First-principles data

With HSE06, we obtain for interstitial H near the interface of SiO2 on relaxed Si0.25Ge0.75(001) (8.6 Å into the Si0.25Ge0.75 from interface 1, bonded to 1 Ge + 1 Si at charge +1, bonded to 1 Si at charge -1) (remark: one site in one model; a metastable level; this method missed its lab check; includes rebonding) a Franck–Condon (vertical) charge transition level, -1 → 0, above the Si0.25Ge0.75 valence band edge of -0.09 eV, an E_relax after vertical transition (-1 → 0) of 0.19 eV and a ΔQ (0/-1) of 8.2 amu^½ Å.